DFT results

Compound & Space group & Method & Result & experiment \\
\hline
BiK₂Cs & #225 & DFT-r2SCAN & theoretical density 4.11 g/cm³; decomposition energy ΔEd (compound minus competing phases) -13 meV/atom; E_coh per atom 1.70 eV per atom & - \\
Rh₆Mn₄TiHf & #12 & DFT-r2SCAN & theoretical density 10.04 g/cm³; decomposition energy ΔEd (compound minus competing phases) -15 meV/atom; E_coh per atom 5.43 eV per atom; electronic density of states at the Fermi level N(EF) 0.20 per eV per atom & - \\
RhAgP₂S₆ & #163 & DFT-r2SCAN & theoretical density 3.64 g/cm³; decomposition energy ΔEd (compound minus competing phases) 37 meV/atom; E_coh per atom 3.63 eV per atom & - \\
Au(AsF6)F2 & P-1 & r2SCAN+D4 & theoretical density 4.76 g/cm³ & - \\
TiFe2Co5 & I4/mmm & DFT-r2SCAN & theoretical density 8.06 g/cm³; E_coh per atom 4.87 eV per atom; electronic density of states at the Fermi level N(EF) 0.543 per eV per atom & - \\
Ir₂ReGe₅As₂ & #107 & DFT-r2SCAN & theoretical density 10.82 g/cm³; decomposition energy ΔEd (compound minus competing phases) 107 meV/atom; E_coh per atom 4.84 eV per atom; electronic density of states at the Fermi level N(EF) 0.03 per eV per atom & - \\
MnAgCsO₃ & #11 & r2SCAN+U & theoretical density 5.56 g/cm³; decomposition energy ΔEd (compound minus competing phases) 28 meV/atom & - \\
FeMgLiF₆ & #146 & r2SCAN+U & theoretical density 3.30 g/cm³ & - \\
pyrite-type PtP2 & Pa-3 & DFT-r2SCAN & theoretical density 9.10 g/cm³; decomposition energy ΔEd (compound minus competing phases) -352 meV/atom; E_coh per atom 4.94 eV per atom & density 9.01 g/cm³ \\
CuSrF₄ & #140 & r2SCAN+rVV10 & theoretical density 4.52 g/cm³; decomposition energy ΔEd (compound minus competing phases) -10 meV/atom; E_coh per atom 4.69 eV per atom & - \\
Mo3S4 & R-3 & r2SCAN+rVV10 & theoretical density 5.20 g/cm³; decomposition energy ΔEd (compound minus competing phases) 65 meV/atom; E_coh per atom 5.11 eV per atom; electronic density of states at the Fermi level N(EF) 0.55 per eV per atom & density 5.2 g/cm³ (X-ray density from lattice parameters) \\
Au₃W₁₅Sc₂ & #123 & DFT-PBE & theoretical density 16.91 g/cm³; decomposition energy ΔEd (compound minus competing phases) 143 meV/atom; E_coh per atom 7.23 eV per atom; electronic density of states at the Fermi level N(EF) 0.64 per eV per atom & - \\